Computed values

Ti2CS (R3m), fixed Hf2CS cell by OFR2 => mean Fermi velocity 2.659 10⁵ m/s
ZrNb2N (P4/nmm) by r²SCAN+SOC (remark: doubtful: the average over energy may be far from the value at the Fermi level itself, and can even change the other way) => density of states within about 0.2 eV of the Fermi level 0.675 states/eV per atom
Ni2Sn (Fd-3m) by DFT-LDA (remark: without LO-TO splitting) => highest zone-center phonon frequency 349 cm-1
WTi3SSe7 (P3m1), fixed WMo3SSe7 cell by r²SCAN+D3(BJ) => lowest optical phonon at the zone centre (negative if imaginary) 14.78 cm⁻¹
AuSbAs2 (I-42d) by MACE-MPA-0 (machine-learned potential) (remark: without LO-TO splitting) => highest zone-center phonon frequency 187 cm-1
HfAuAl (P-6m2) by optPBE-vdW => volume 18.4 Å³/atom
Sc2BiO2 (I4/mmm) by SevenNet-0 (machine-learned potential) => elastic constant C44 12.47 GPa, Poisson's ratio (Hill average) 0.347, longitudinal speed of sound in a polycrystal 3.918 km/s, transverse speed of sound in a polycrystal 1.897 km/s, elastic Debye temperature 242.4 K
CuNiGe3O8 (Cm), (100) biaxial strain, ε∥ = -2.25%, ε⊥ = 0 by r2SCAN meta-GGA => lowest optical phonon at the zone centre (negative if imaginary) 163.1 cm⁻¹
BaScNi2Si2 (P4mm) by DFT (PBEsol) => density 5.056 g/cm³, mean distance to the nearest neighbour 2.519 Å, lattice constant a 3.950 Å, lattice constant c 7.490 Å, mean distance from the Sc site to its 9 nearest neighbours 2.799 Å
MgGaAl (I4mm) by DFT (PBEsol) (remark: without LO-TO splitting) => highest zone-center phonon frequency 244 cm-1
LaPtSn2Si (I4mm) by r2SCAN meta-GGA => density of states within about 0.2 eV of the Fermi level 0.263 states/eV per atom
ScCa2BiO6 (R3), under +3.38% shear between [0001] and [11-20] by r2SCAN meta-GGA (remark: without LO-TO splitting) => highest zone-center phonon frequency 676 cm-1